r²SCAN on r²SCAN+rVV10 geometries run on bare α-Al₂O₃ (0001) substrate, C atom (bonded to H and 2 C) of intact adsorbed hexafluoroacetylacetone (enol), adsorbed at an areal density of 0.73/nm² (remark: at best metastable, as a reacted form is lower; a bond of the surface opens) finished: Bader charge of C (ground state) = 0.21 e, Bader charge of C (with the core hole, counting its charge) = -1.19 e, adsorbate's gain of Bader electrons with the core hole (which overstates the charge transfer) = 0.17
r²SCAN on r²SCAN+rVV10 geometries run on adsorbate-free Ru (0001) facet, C atom (in C6H5S; bonded to 2 C and S, and to Ru of the surface) of reacted PhSH (split into C6H5S (on Ru) and H (on Ru)), adsorbed at an areal density of 0.99/nm² (remark: other products may be lower) finished: Bader charge of C (ground state) = -0.23 e, Bader charge of C (with the core hole, counting its charge) = -1.19 e, adsorbate's gain of Bader electrons with the core hole (which overstates the charge transfer) = 0.93
r²SCAN on r²SCAN+rVV10 geometries run on dehydrated amorphous SiO₂ with strained, exposed Si sites and 1.4 free OH/nm², C atom (in C3H5O2; bonded to 3 H and C) of reacted EtCOOH (split into C3H5O2 (on Si) and H (on O)), adsorbed at an areal density of 0.69/nm² (remark: one small patch, and a learned potential made the glass; the surface is metastable, as it has a lower form; other products may be lower) finished: Bader charge of C (ground state) = -0.04 e, Bader charge of C (with the core hole, counting its charge) = -1.10 e, adsorbate's gain of Bader electrons with the core hole (which overstates the charge transfer) = 0.05
r2SCAN run on 4H-SiC in P63mc, B on C's site next to a vacancy of C, 4H polytype, charge -1, on the C site with 4 Si at 1.89 Å finished: Bader charge of C (mean over 2 atoms 3.3 Å from the defect's centre) = -2.63 e, Bader charge of Si (one atom 3.3 Å from the defect's centre) = 2.49 e, Bader charge of C (one atom 3.5 Å from the defect's centre) = -2.73 e, Bader charge of C (one atom 4.4 Å from the defect's centre) = -2.66 e
r²SCAN on r²SCAN+rVV10 geometries run on pristine RuAl (110) facet, C atom (in C2CoNO3; bonded to O and Co, and to 2 Ru and Al of the surface) of reacted Co(CO)3(NO) (split into C2CoNO3 (on Al and Ru) and CO (on Ru)), adsorbed at an areal density of 1.00/nm² (remark: other products may be lower) finished: Bader charge of C (ground state) = 0.41 e, Bader charge of C (with the core hole, counting its charge) = -0.28 e, adsorbate's gain of Bader electrons with the core hole (which overstates the charge transfer) = 1.07
r²SCAN on r²SCAN+rVV10 geometries run on bare Co(0001), C atom (in C6H5S; bonded to H and 2 C) of reacted PhSH (split into C6H5S (on Co) and H (on Co)), coverage 1.19 per nm² (remark: other products may be lower) finished: Bader charge of C (ground state) = -0.21 e, Bader charge of C (with the core hole, counting its charge) = -1.24 e, adsorbate's gain of Bader electrons with the core hole (which overstates the charge transfer) = 0.83
r²SCAN on r²SCAN+rVV10 geometries run on hydroxylated monoclinic HfO₂(1̄11) surface (2.3 terminal OH/nm², 2.3 bridging OH/nm²), C atom (bonded to 3 H and C; one of 4 alike) of intact adsorbed Hf(NEtMe)4, adsorbed at an areal density of 0.76/nm² finished: Bader charge of C (ground state) = 0.01 e, Bader charge of C (with the core hole, counting its charge) = -1.09 e, adsorbate's gain of Bader electrons with the core hole (which overstates the charge transfer) = 0.15, range of the initial-state C 1s shifts over the like atoms (highest less lowest) = 0.47 eV
r²SCAN on r²SCAN+rVV10 geometries run on adsorbate-free Ir (111) facet, C atom (bonded to 3 H and S) of intact adsorbed MeSH, adsorbed at an areal density of 0.98/nm² finished: Bader charge of C (ground state) = -0.16 e, Bader charge of C (with the core hole, counting its charge) = -1.15 e, adsorbate's gain of Bader electrons with the core hole (which overstates the charge transfer) = 0.54
r²SCAN on r²SCAN+rVV10 geometries run on clean Si(100)-p(2×2) surface with asymmetric dimers, C atom (bonded to 2 H, C and Al; C-C 1.53 Å, C-Al 1.99 Å; one of 2 alike) of intact adsorbed AlEt3, adsorbed at an areal density of 0.85/nm² (remark: at best metastable, as a reacted form is lower) finished: Bader charge of C (ground state) = -0.57 e, Bader charge of C (with the core hole, counting its charge) = -1.27 e, adsorbate's gain of Bader electrons with the core hole (which overstates the charge transfer) = 0.19, range of the initial-state C 1s shifts over the like atoms (highest less lowest) = 0.32 eV
r2SCAN run on AlN in P6₃mc, #186, C solute atom at an N lattice site near the I2 SF on (0001), q = -1 finished: Bader charge of C (on the site nearest the fault plane) = -3.07 e, distance from C to its nearest atom (on the site nearest the fault plane) = 1.893 Å, Bader charge of C (far from the fault) = -3.09 e, distance from C to its nearest atom (far from the fault) = 1.888 Å
r²SCAN on r²SCAN+rVV10 geometries run on adsorbate-free Mo (110) facet, C atom (in CH3Al; bonded to 3 H and Al) of the adsorbed product of the step AlMe2* → AlMe* + Me* (earlier: AlMe3 monomer dissociates at its bond to Me), adsorbed at an areal density of 0.89/nm² (remark: the product may have lower forms) finished: Bader charge of C (ground state) = -0.76 e
r²SCAN on r²SCAN+rVV10 geometries run on am-InGaZnO₄ with a surface OH concentration of 6.9 per nm², C atom (bonded to H, N and C; one of 2 alike) of intact adsorbed pyridine, adsorbed at an areal density of 0.86/nm² (remark: one small patch, and a learned potential made the glass; the surface is metastable, as it has a lower form; a bond of the surface opens) finished: Bader charge of C (ground state) = 0.53 e, Bader charge of C (with the core hole, counting its charge) = -0.74 e, adsorbate's gain of Bader electrons with the core hole (which overstates the charge transfer) = 0.15
r²SCAN on r²SCAN+rVV10 geometries run on gaseous butanal, C atom (bonded to H, O and C), free gas-phase molecule finished: Bader charge of C (ground state) = 0.99 e, Bader charge of C (with the core hole, counting its charge) = 0.01 e
r²SCAN on r²SCAN+rVV10 geometries run on pristine TiN (100) facet, C atom (bonded to 3 H and C; one of 3 alike) of intact adsorbed NEt3, adsorbed at an areal density of 0.86/nm² (remark: the hole is probably overscreened in this small cell) finished: Bader charge of C (with the core hole, counting its charge) = -1.16 e, adsorbate's gain of Bader electrons with the core hole (which overstates the charge transfer) = 0.54